With AM05, we obtain for the (001) face of rutile VO$_{2}$ (5.6 Å slab) a work function of 4.65 eV. In the lab, VO2 (P21/c) shows a work function of 4.81 eV. Calculations on an ultrathin sheet of monoclinic ordered W$_{0.5}$Mo$_{0.5}$SSe in Cm (2 layers thick) with SCAN (remark: doubtful) yield an electron affinity of 3.68 eV.